Within HSE06 on r2SCAN geometries, a Zn atom (bonded to 4 O; 2.41 Å from the defect) at interstitial H (charge -1; as a hydroxyl; nearest metals Zn at 2.4 Å, Zn at 2.4 Å, Zn at 2.6 Å, Zn at 2.8 Å and In at 2.9 Å) in amorphous In-Zn-O with In:Zn = 1:5 (remark: such values missed their lab check; a learned potential made the glass; it may ionize in a larger cell; metals trap two of the electrons, and in HSE06 such forms are almost never as stable as charge +1) is found to have a ⁶⁷Zn quadrupolar coupling constant C_Q of -19.8 MHz. A Zn atom (neighbours O at 1.87, 1.90, 2.02 and 2.23 Å; nearest metal Zn at 2.86 Å; 2.55 Å from the defect) at an O vacancy (charge +2; the missing O was bonded to 1 In and 3 Zn; nearest metals Zn at 1.8 Å, In at 2.5 Å, Zn at 2.5 Å, Zn at 2.6 Å and In at 3.3 Å) in amorphous In-Zn-O with In:Zn = 1:2 was studied in r2SCAN (remark: such values missed their lab check; a learned potential made the glass; includes a lasting rearrangement of the glass; the sign means little, as η is near 1), where its ⁶⁷Zn quadrupolar coupling constant C_Q equals -33.9 MHz and its quadrupolar asymmetry parameter ηQ equals 0.96. Within r2SCAN with semicore states, a Zn atom (bonded to 4 O at 1.87 to 2.17 Å) in amorphous Ga-Zn-O with Ga:Zn = 1:5 (non-defective cell, melt-quench realization 6) (remark: such values missed their lab check; a learned potential made the glass) is found to have a ⁶⁷Zn quadrupolar coupling constant C_Q of 36.7 MHz. Within r2SCAN, a Zn atom (bonded to 4 O; 3.74 Å from the defect) at interstitial H (charge +1; as a hydroxyl; nearest metals Zn at 2.3 Å, Zn at 2.5 Å, Zn at 2.5 Å, Zn at 2.5 Å and In at 2.6 Å) in amorphous In-Zn oxide (In:Zn = 1:3) (remark: such values missed their lab check; a learned potential made the glass) is found to have a ⁶⁷Zn quadrupolar coupling constant C_Q of 13.5 MHz and a quadrupolar asymmetry parameter ηQ of 0.82. Within LAK on r2SCAN geometries, a Zn atom (bonded to 4 O at 1.89 to 2.01 Å) in a-InGaZnO (In:Ga:Zn = 1:3:6) (non-defective cell, melt-quench realization 7) (remark: such values missed their lab check; a learned potential made the glass) is found to have a ⁶⁷Zn quadrupolar coupling constant C_Q of 18.5 MHz. A Zn atom (bonded to 5 O at 1.89 to 2.47 Å) in amorphous Ga-Zn oxide (Ga:Zn = 1:1) (defect-free, quenched sample 8) was studied in LAK on r2SCAN geometries (remark: such values missed their lab check; a learned potential made the glass; the sign means little, as η is near 1), where its ⁶⁷Zn quadrupolar coupling constant C_Q equals -18.3 MHz. A Zn atom (bonded to 4 O; 3.40 Å from the defect) at interstitial H (charge -1; as H on metal; nearest metals Zn at 1.7 Å, Ga at 1.7 Å, Ga at 2.7 Å, Zn at 2.8 Å and Zn at 3.1 Å) in amorphous Ga-Zn oxide (Ga:Zn = 1:2) was studied in HSE06 on r2SCAN geometries (remark: such values missed their lab check; a learned potential made the glass; usually not the lowest form at this charge), where its ⁶⁷Zn quadrupolar coupling constant C_Q equals 22.2 MHz.